First-principles data

Formula & Symmetry & Case & Functional & Remark & Result \\
\hline
cristobalite-like germanium diselenide & #122 & hafnium substituting for germanium & DD-RSH-CAM & - & Hf–Se nearest-neighbour bond length for charge +2 2.56 angstrom; Hf displacement from the ideal lattice site, charge state +2 1.86 angstrom; Hf–Se nearest-neighbour bond length for charge 0 2.52 angstrom; Hf displacement from the ideal lattice site, charge state 0 0.01 angstrom; Hf–Se nearest-neighbour bond length for charge -2 2.56 angstrom; Hf displacement from the ideal lattice site, charge state -2 0.39 angstrom \\
α-GeSe & Pnma & Hf on Ge's site & r2SCAN+rVV10 & - & Hf–Se nearest-neighbour bond length for charge +2 2.71 angstrom; Hf displacement from the ideal lattice site, charge state +2 0.70 angstrom; Hf–Se nearest-neighbour bond length for charge +1 2.65 angstrom; Hf displacement from the ideal lattice site, charge state +1 0.51 angstrom \\
monoclinic arsenic(III) selenide & - & hafnium substituting for arsenic, Wyckoff position 4e, coordinated by 3 Se at 2.42 Å on average & r2SCAN+rVV10 & this charge state isn't settled & Hf–Se nearest-neighbour bond length for charge -1 2.60 angstrom; Hf displacement from the ideal lattice site, charge state -1 0.67 angstrom \\